* RhPd6Pt2 in Immm, orthorhombic: v2-sregTM calculated electronic band gap 0.00 eV
* BaIn in Cmcm, orthorhombic: r²SCAN calculated electronic band gap 0.00 eV
* MnPdP in P4/nmm, tetragonal: LDA calculated electronic band gap 0.00 eV
* Hf3NiO in Cmcm, orthorhombic: HSE calculated electronic band gap 0.00 eV
* Mg2Tl in P-62m: HSEsol calculated electronic band gap 0.00 eV
* Mo2CoNi in I4/mmm, (100) surface, 3.7 Å film: r²SCAN calculated electronic band gap 0.00 eV
* Cd3Zn3TeS3Se2 in Cm, monoclinic: GW (G0W0 from PBE) calculated electronic band gap 1.47 eV
* TiNbGe in P4/nmm: HSE calculated electronic band gap 0.00 eV
* (0 1 0) Mg2Ag3In surface in Cmmm, orthorhombic, d_slab = 20.8 Å: HSE calculated electronic band gap 0.00 eV
* (10-10) Ti6PtTe2 surface in P-62m, hexagonal, d_slab = 18.7 Å: HSE calculated electronic band gap 0.00 eV
* TaRhP in Pnma, orthorhombic: HSE calculated electronic band gap 0.00 eV [observed: band gap = 0 eV (C37 (Co2Si type), a metal, no gap)]
* Ge2HfTiO6 in R3m, rhombohedral: r²SCAN calculated electronic band gap 2.54 eV